Computed values

## monoclinic K$_{2}$PbBi$_{2}$O$_{6}$ [C2/m]
r2SCAN shifted to the HSE06 gap results
n(589 nm) nearly ⊥ ab: 2.03
index of refraction along b at a wavelength of 589 nm: 2.22
real part of the refractive index at 589 nm with the electric field 5° off the a axis: 2.32

## monoclinic K$_{2}$MnF$_{5}$·H$_{2}$O [P2$_{1}$/m]
r2SCAN+U shifted to the HSE06 gap results
index of refraction along b at a wavelength of 589 nm: 1.44
principal refractive index at 589 nm (axis inclined 25° to c): 1.47
real part of the refractive index at 589 nm with the electric field 19° off the a axis: 1.48
experiment: refractive index 1.425 (single crystal, at 589 nm, greatest principal value)

## trigonal Cs$_{2}$TiNb$_{6}$O$_{18}$ [P-3m1]
r2SCAN shifted to the HSE06 gap results
ordinary index n$_{o}$ at 589 nm (E ⊥ c): 2.20
c-axis refractive index at 589 nm: 2.18

## monoclinic V$_{2}$BrCl$_{3}$ [C2/m]
r2SCAN+U+rVV10 shifted to the HSE06 gap results
n(589 nm) for E ⊥ bc: 1.87
index of refraction along b at a wavelength of 589 nm: 1.95
c-axis refractive index at 589 nm: 1.95

## rhombohedral In$_{3}$CrF$_{6}$ [R-3]
r2SCAN+U shifted to the HSE06 gap results
ordinary index n$_{o}$ at 589 nm (E ⊥ c): 2.88
c-axis refractive index at 589 nm: 2.47

## Rb3Y2ScSe6 [C2/m]
r2SCAN+rVV10 shifted to the HSE06 gap results
RI (λ = 589 nm, ⊥ ab plane): 2.34
index of refraction along b at a wavelength of 589 nm: 2.50
n (E ∥ a, λ = 589 nm): 2.50

## Ruddlesden-Popper Sr$_{3}$Mn$_{2}$O$_{7}$
r2SCAN+U shifted to the HSE06 gap results
ordinary index n$_{o}$ at 589 nm (E ⊥ c): 2.62
c-axis refractive index at 589 nm: 2.51

## monoclinic Cs$_{6}$Dy$_{21}$S$_{34}$Cl [C2/m]
r2SCAN+rVV10 shifted to the HSE06 gap results
real part of the refractive index at 589 nm with the electric field 6° off the a axis: 2.39
index of refraction along b at a wavelength of 589 nm: 2.39
n(589 nm) nearly ⊥ ab: 2.40